Crystal, Space group, System, Theory, "Nearest-neighbor distance of Si at the dislocation core, charge state +1 [Å]", "Löwdin Q(Si), core site, charge state +1 [e]", "Core-centre distance of the minimum-energy site, charge +1 [Å]", "Excess Voronoi volume, in the undecorated dislocation core, of the lowest-energy site for defect charge +1 [%]"
GaN, P63mc, "Si on Ga's site at the threading edge (a-type) dislocation, Burgers vector 1/3⟨11-20⟩, line along [0001], glide plane (1-100), core structure: 8 ring, one defect per 10.4 Å of line", r2SCAN, 1.68, 1.48, 1.9, -8.3